Simulation summary

PBE0@PBE predicts that PbMgS₂ [No. 160] (at 1.5 GPa) has a computed VBM–CBM gap of 2.49 eV.
PBE gives SrMgVO4 [I4mm] a net magnetic moment μ of 0.12 Bohr magnetons per atom.
PBEsol gives Ag₄OI₂ [No. 139] (remark: doubtful) a density of states within about 0.2 eV of the Fermi energy of 0.047 states/eV per atom.
PBEsol gives La₂HgPbSi₂ [No. 44] (ε_[100] = +1.5%, uniaxial) a density of states within about 0.2 eV of the Fermi energy of 0.368 states/eV per atom, an energy relative to the unstrained structure of 1.294 meV atom⁻¹ and a uniaxial stress σ (positive in tension) of 1.114 GPa.